Simulation summary

- Sr3Ca2Bi4 (P21/c): r²SCAN+rVV10 ΔHf -1.08 eV per atom
- Mg7FeSi4O16 (P-1): r²SCAN+U ΔHf -3.04 eV per atom
- MoSn2 (P6222): r²SCAN ΔHf 0.06 eV per atom
- AgCu3Co4O12 (Im-3): r²SCAN+U ΔHf -0.76 eV per atom
- Cs2HgIBr3 (P21/m): r²SCAN+rVV10 ΔHf -1.38 eV per atom
- C8H15N3O3S (P-1): r²SCAN+rVV10 ΔHf -0.22 eV per atom
- Sr2SnSe3 (P-3m1): r²SCAN+rVV10 ΔHf -1.70 eV per atom
- CaInBi4 (Cmcm): r²SCAN+rVV10 ΔHf -0.23 eV per atom
- K2Cu2HgCl6 (C2/m): r²SCAN+rVV10 ΔHf -1.26 eV per atom
- ordered LaSb0.5P0.5 (R-3m): r²SCAN+rVV10 ΔHf -1.64 eV per atom
- LaPtSb (P63/mmc): r²SCAN+rVV10 ΔHf -1.32 eV per atom
- Sc2TaRu5Si2 (P4/mbm): r²SCAN ΔHf -0.76 eV per atom
- Ba2PN3 (Cmce): r²SCAN ΔHf -1.07 eV per atom
- NiPdPt4 (P4/mmm): r²SCAN ΔHf -0.07 eV per atom
- HfTa3V8 (P3m1): r²SCAN ΔHf -0.09 eV per atom
- Rb5H4Cl (Immm): r²SCAN+rVV10 ΔHf -0.67 eV per atom
- Ca2Pt3AgGa4 (P-4m2): r²SCAN ΔHf -0.80 eV per atom
- B18H16S2 (P21/c): r²SCAN+rVV10 ΔHf -0.09 eV per atom
- Sc3Rh2Al (P4/mmm): r²SCAN ΔHf -0.87 eV per atom
- HfZr4Ge4 (P41212): r²SCAN ΔHf -0.90 eV per atom
- Al23B50 (P-1): r²SCAN ΔHf -0.07 eV per atom
- C14H11BrN2O4 (P-1): r²SCAN+rVV10 ΔHf -0.14 eV per atom
- Fr2NaYF6 (Fm-3m): r²SCAN ΔHf -3.56 eV per atom
- YAgZnGa2 (I-4m2): r²SCAN ΔHf -0.46 eV per atom